First-principles data

| Compound | Symmetry | Functional | net magnetization [μ_B/atom] |
|---|---|---|---|
| tetragonal K9Sb3H5F | P4mm, no. 99 | r2SCAN+rVV10 | 0.00 |